DFT results

* Fe3Ir in Fm-3m, Al replacing Fe (AlFe) (next to 8 Fe), substituted fraction x = 1/24: DFT (PBEsol) ΔE_sub -0.83 eV
* Cs3PtO4 in I4/mmm, N replacing O (NO), substituted fraction x = 1/16: HSE06 hybrid DFT (remark: doubtful: the cells may differ in a second way, such as a distortion that only some of them made, so their differences needn't come from the stated change) density of states within about 0.4 eV of the Fermi energy 0.434 states/eV per atom
* WPtNi2 (100) in I-4m2, 7.3 Å thick film: DFT-LDA density of states within about 0.2 eV of the Fermi energy 0.810 states/eV per atom
* Ir2BiO6 in P-31m, neutral interstitial Bi (Bi_i), 27 atoms per supercell: r2SCAN meta-GGA (remark: not the ground state) greatest distance moved by any host atom 0.655 Å
* CdHgSeTe in Pmc21: DFT (PBEsol) computed bandgap 0.00 eV
* Cu2ZnO4 in R3m, neutral vacancy on the O sublattice (VO) (site 1 of 4), 28-atom simulation cell, with respect to the elemental phases: r2SCAN meta-GGA defect formation energy 0.33 eV
* Na3TaS4 in I-42m, Mg replacing Na (MgNa) (site 1 of 2), substituted fraction x = 1/15: r2SCAN meta-GGA length of lattice vector a 6.056 Å, length of lattice vector c 12.03 Å, ⟨d⟩ from the doped site to its 4 NNs 2.492 Å, volume change per atom -1.862 %
* Ti4Nb4Zn (100) in I4/mmm, 4.7 Å thick film: r2SCAN meta-GGA γ_surf 2.12 J/m²
* Mg2ZrIr3 (010) in Cmmm, 20.1 Å thick film: PET-OMAD-S (machine-learned potential) γ_surf 2.23 J/m²
* Ti2Sn in P6_3/mmc, Ag replacing Sn (AgSn), substituted fraction x = 1/12: DFT (PBEsol) density of states within about 0.4 eV of the Fermi energy 1.005 states/eV per atom
* Mg2ZnAs2 in P3m1, Ag replacing Mg (AgMg) (6-fold site), substituted fraction x = 1/12: mBJ computed widest band gap in the vicinity of the Fermi level 1.265 eV, computed E_gap (HOMO-LUMO) 0.000 eV
* PdAu9Ag2 in P4/mmm, neutral Au vacancy (site 3 of 4), 24-atom cell: DFT-LDA density of states within about 0.4 eV of the Fermi energy 0.294 states/eV per atom